Computed values

cinnabar-type HgSe / r2SCAN+rVV10 and r2SCAN / strongest Raman line 149 cm-1 / strongest Raman line percent of area 69 / strongest Raman line efficiency 26000 ×10⁻⁹ per cm per sr / total Raman efficiency 38000 ×10⁻⁹ per cm per sr / mean electronic permittivity 10.11; vs lab value: HgSe (zincblende, F-43m): electronic permittivity 15.9
pyrochlore Tm2Ti2O7 / DFT-r2SCAN / strongest Raman line 310 cm-1 / strongest Raman line percent of area 60 / strongest Raman line efficiency 640 ×10⁻⁹ per cm per sr / total Raman efficiency 1100 ×10⁻⁹ per cm per sr / mean electronic permittivity 5.39
Ag1 Sc1 Se2 (P-3m1, #164) / DFT-r2SCAN / strongest Raman line 177 cm-1 / strongest Raman line percent of area 72 / strongest Raman line efficiency 5000 ×10⁻⁹ per cm per sr / total Raman efficiency 7000 ×10⁻⁹ per cm per sr / mean electronic permittivity 10.23
TlNO2 (P3121) / DFT-r2SCAN / strongest Raman line 216 cm-1 / strongest Raman line percent of area 21 / strongest Raman line efficiency 500 ×10⁻⁹ per cm per sr / total Raman efficiency 2400 ×10⁻⁹ per cm per sr / mean electronic permittivity 4.10